First-principles data

We ran ωB97X-D3(BJ) on the vapor-phase conversion of ZrF₄ to Zr(CH₃CH(CH₃)O)F₃ by protonolysis with CH₃CH(CH₃)OH (byproduct HF) and found that its d(Zr–O) of the new bond in the first product is 1.89 Å, its Mayer bond order of the new Zr-O bond in the first product is 0.98, its net atomic charge of Zr in the first product by Hirshfeld partitioning is 0.97 e, its d(H–F) of the new bond in the second product is 0.93 Å and its MBO(H–F) for the new bond in the second product is 0.97. We ran ωB97X-D3(BJ) on the gas-phase protolysis TaCl5 + CH3C(O)OH → Ta(CH3C(O)O)Cl4 + HCl and found that its ΔrS(298 K, 1 bar) is -28.9 J/(mol K) and its ΣZPE(products) − ΣZPE(reactants) is -11.6 kJ/mol. We ran rev-vdW-DF2 with spin-orbit coupling on a bilayer of GaSe-type Ga2SSe (Se-Ga-Ga-S from the bottom) on ZrS2 in AbC BccB stacking (atomic planes listed from the bottom, A/B/C for anions, layers strained to share one in-plane unit cell) (remark: not checked against measurements) and found that its VBM energy at 0.21 of the way from Γ to K, with the vacuum level above the slab set to zero is -6.246 eV, its fraction of the VBM probability density in layer 1 from the bottom is 10 %, its fraction of the VBM probability density in layer 2 from the bottom is 90 %, its conduction band edge at M with respect to the vacuum level above the slab is -5.657 eV, its CBM weight on layer 1 from the bottom is 99 % and its CBM weight on layer 2 from the bottom is 1 %. When the reaction CuI* + H* → Cu* + HI* on Al/Cu-terminated η2-CuAl(001) (axes b < c < a) is calculated with rev-vdW-DF2 (remark: this method puts whole depositions too far uphill), the reaction energy for separately adsorbed reactants and products is 2.03 eV. When the reaction Ni(tmeda)Cl2* → Ni(CH3N(CH2)CH2CH2N(CH3)CH3)Cl2* + H* on Al-terminated NiAl(100) (tmeda: tetramethylethylenediamine) is calculated with r2SCAN+rVV10//rev-vdW-DF2 (remark: this method puts whole depositions too far uphill; may be bound too weakly, as this method favours another spin), the reaction energy for separately adsorbed reactants and products is -0.92 eV. When the third transition state in the aqueous cleavage of the Ge-O bond of Ge(OH)F2-OSiH3 (a cluster model of SiGe's oxide) by H2O2 (keeping its O-O bond) (3 further explicit waters, etchant at 1 mol/L, associative path; at this point: Ge-O forms) is calculated with ωB97M-V/SMD//B3LYP-D4, the WBI(Ge–O_leaving) is 0.68, the central Ge atomic charge (IAO) is 1.79 e, the IAO charge on the leaving O is -0.98 e and the WBI(Ge–O, forming) is 0.07. We ran binary-encounter-Bethe (BEB) theory on G0W0 levels//ωB97X-D3(BJ) on gaseous NCl (name: nitrogen monochloride) (remark: not checked against measurements) and found that its total cross section for ionization by electron impact at 100 eV is 4.76 Å², its total cross section for ionization by electron impact at 200 eV is 3.83 Å², its total cross section for ionization by electron impact at 500 eV is 2.27 Å² and its total cross section for ionization by electron impact at 1000 eV is 1.38 Å². We ran r2SCAN on r2SCAN+rVV10 geometries on one Ne atom in vitreous Y₂Si₂O₇ (at one cell's bottleneck, in a ring of 2 Y, 3 Si and 5 O atoms, centred 1.22 Å from the nearest atom of the undisturbed glass, closest contact Ne to O 2.34 Å) (remark: not checked against measurements; a learned potential made the glass; bonds of the glass change) and found that its energy barrier for permeation from the gas phase to the highest saddle point on the most favourable path through the glass is 2.19 eV and its activation energy for diffusion, from the most stable site to the top of the easiest path through the glass is 2.05 eV. When a tetragonal PbZr₀.₅Ti₀.₅O₃(001) thin film (space group P4mm) with palladium (001) top and bottom electrodes shorted together (16 cation planes thick, ending in (Zr,Ti)O2 below and PbO above, ordered alloy, fcc Pd strained to fit the film, single domain) is calculated with RPBE on r2SCAN+rVV10 geometries (remark: not checked against measurements; sensitive to the k-mesh; sensitive to spin; an interface reacted), the up-minus-down polarization difference in n-type SBH, averaged over both electrodes is 0.71 eV. When Ti on B's site in cubic BAs in F-43m (net spin 1 μB at charge 0 and 2 μB at charge -1) is calculated with r2SCAN (remark: this method missed its lab check), the charge-state transition level (0/1−) referenced to the VBM is 1.05 eV and the charge-state transition level (0/1−) under the CBM is 0.33 eV. We ran ωB97X-D3(BJ) on the homogeneous gas reaction in which RhCl(PF₃)₂ and SiH₂I₂ swap ligands to yield RhI(PF₃)₂ and SiH₂ClI and found that its length of the reacting Rh–Cl bond in the first reactant is 2.26 Å, its MBO of the reacting Rh–Cl bond in reactant 1 is 0.86, its q_Hirshfeld(Rh) in the first reactant is 0.13 e, its reacting Si-I bond distance in reactant 2 is 2.41 Å, its Si–I Mayer bond order in the second reactant (reacting bond) is 1.18 and its Hirshfeld charge on Si in the second reactant is 0.24 e. We ran PBEsol ΔSCF on r2SCAN+rVV10 geometries on a surface Ta atom (bonded to 5 N, and to O of the adsorbate; 0.2 Å below the adsorbate-free surface's top heavy atom) beside intact adsorbed MoOCl4 on bare cubic TaN(100), distorted (coverage 0.65 per nm²) (remark: its lab check passed, but had no case like this; the thin slab distorts; the surface is metastable, as it has a lower form; partly dissociated, with a bond stretched by over 18%; the slab is probably too thin, so it may be 0.4 eV off; its calibration, in a metal, may not carry over; at best metastable, as a reacted form is lower) and found that its Ta 4f7/2 core-level binding energy relative to EF (calibrated against one experimental peak) is 23.99 eV. When an unsupported (011) nanosheet comprising 6 cationic layers of orthorhombic Pca21-ZrO₂ (polar axis [001], no adsorbates) is calculated with r2SCAN+rVV10 (remark: not checked against measurements; it may have no barrier to the lower form; only metastable), the bulk-normalized polar displacement at the slab center (component along the bulk polarization) is 58 %, the in-plane polar displacement of cations relative to anions at the film centre (magnitude) is 0.192 Å and the surface-normal component of the polar displacement at mid-thickness (cations vs. anions, toward the positive face) is 0.057 Å. We ran HSE06 on a nearest-neighbor v(La)–N(O) pair in A-type La₂O₃ (charge -3, spin 1/2, on the O site with 6 La at a mean 2.73 Å, about C1 symmetry, nucleus: N with 5 La at 2.42 to 2.77 Å, part of the defect and with the most spin) and found that its isotropic ¹⁴N hfcc is 16.5 MHz, its ¹⁴N dipolar HFCC A_dip (A∥ = A_iso + 2A_dip) is 37.0 MHz, its ¹⁴N NQCC is 5.73 MHz, its EFG asymmetry parameter η is 0.05, its ∫(ρ↑ − ρ↓) dV over the atom's Voronoi cell is 0.897 electrons and its net s-electron spin within the atom's projector augmented-wave sphere is 0.017 electrons. We ran LAK on r2SCAN geometries on an O atom (bonded to 1 In and 3 Zn; 2.34 Å from the defect) at an O vacancy holding one H (charge +1; as H on metal; the missing O was bonded to 5 Zn; nearest metals Zn at 1.9 Å, Zn at 2.0 Å, Zn at 2.1 Å, Zn at 2.4 Å and Zn at 2.5 Å) in amorphous InZnO_x (In/Zn = 1/2) (remark: such values missed their lab check; a learned potential made the glass) and found that its ¹⁷O quadrupolar coupling constant C_Q is 2.95 MHz. When the reaction Mo(HBr)(NH2)Br* → Mo(NH2)Br* + HBr* on Mo/N-terminated β-Mo2N(001) is calculated with harmonic transition-state theory on optB88-vdW//rev-vdW-DF2 (remark: the same calculation in rev-vdW-DF2 missed its lab check on barriers), the log10 of the forward rate constant in s⁻¹ at 200 °C is 11.5, the log10 of the forward rate constant in s⁻¹ at 300 °C is 11.7 and the log10 of the forward rate constant in s⁻¹ at 400 °C is 11.9. When the recoil ejection of HfCl from the surface of hydroxylated monoclinic HfO2(001), with 7.6 bridging OH per nm², then modified (OH replaced by Cl: 1.9 per nm²) (T = 0 K, supercell area 1.06 nm², outward normal recoil of the whole HfCl species, with its Hf atom 2.25 Å deeper than the topmost atom and 5 Hf–O bonds to the surface) is calculated with r2SCAN molecular dynamics (remark: not checked against measurements), the estimated residual outward kinetic energy of HfClO(OH) after escape, for a recoil energy of 22.53 eV is 5.89 eV and the estimated residual outward kinetic energy of HfClO(OH) after escape, for a recoil energy of 29.08 eV is 13.64 eV. We ran r2SCAN+rVV10 on rescaled r2SCAN geometries on the bound F–vacancy pair, with the vacancy on the Ti site, in TiC in Fm3̄m, No. 225 (F at Ti vacancy, 5 Ti and 2 C neighbours, host C displaced off lattice sites, vacancy formation included, F from HF releasing H₂, elemental Ti reference) (remark: not checked against measurements) and found that its solution energy E_sol excluding zero-point energy is 4.58 eV and its E_sol incl. r2SCAN ZPE is 4.53 eV. When a C atom (bonded to H, 2 C and Al; one of 3 alike) of intact adsorbed Al(iPr)3 on α-cristobalite SiO₂(101) surface with 4.9 single silanol groups per nm² (surface coverage 0.61 nm⁻²) is calculated with r2SCAN+rVV10, the C–H bond length is 1.10 Å, the smallest bonded C–C distance is 1.53 Å, the upper end of the C–C bond-length range is 1.54 Å, the C–Al bond length is 1.99 Å and the height above the topmost non-hydrogen atom of the adsorbate-free surface is 2.9 Å. When Ni(cyclo[C(CHCH3)CHCHCHCH]) adsorbed on Ni/Si-terminated NiSi(010) (axes b < a < c) is calculated with rev-vdW-DF2 (remark: this method missed its lab check; a bond is so stretched that an adsorbate may be little more than its pieces), the formation energy referenced to solid Ni and gas-phase CH₄ and H₂ is 5.06 eV. We ran PBEsol on intergranular diffusion of C along the Σ5 (210)[001] symmetrical tilt boundary in fcc Cu (remark: the same calculation in r2SCAN missed its lab check) and found that its carbon interstitial migration energy in the [001] direction is 0.65 eV and its carbon interstitial migration energy in the [12̄0] direction is 1.00 eV. We ran HSE06 on a nearest-neighbor Hᵢ–Si(Al) pair in α-Al₂O₃ (spin magnetic moments of 1 and 0 μB in charge states -1 and -2, respectively, metastable in charge state -2) and found that its charge-state transition level (1−/2−) referenced to the VBM is 7.14 eV and its charge-state transition level (1−/2−) under the CBM is 0.98 eV. We ran PBE0-D3(BJ)/SMD//B3LYP-D4 on the oxidative attack of aqueous H₂O₂, together with HF, on the Si–Ge bond of the SiGe model cluster Si(GeH₃)₂(OH)-GeH₃ (3 more explicit waters, c(etchant) = 1 mol/L, etchant preassembled, oxidation in multiple steps) (remark: this method missed its lab check; a structure keeps a stray imaginary mode; ωB97M-V's barriers for Ge and SiGe are far above those from measured etch rates) and found that its largest free energy barrier at 25 °C measured from the reactants or any preceding minimum is 82.5 kJ/mol and its log10 k (Eyring, per bond, k in s⁻¹, 25 °C, 1 M preassociated etchant) is -1.7. We ran detailed balance with unit sticking on rev-vdW-DF2 on Co(iPr-dad)2 adsorbed on Co/Si-terminated CoSi2(110) (iPr-dad: 1,4-diisopropyl-1,4-diazabutadiene) (remark: this method missed its lab check on binding energies) and found that its log10 of the rate constant for desorption in s⁻¹ at 200 °C is 3.9, its log10 of the rate constant for desorption in s⁻¹ at 300 °C is 6.8 and its log10 of the rate constant for desorption in s⁻¹ at 400 °C is 8.8.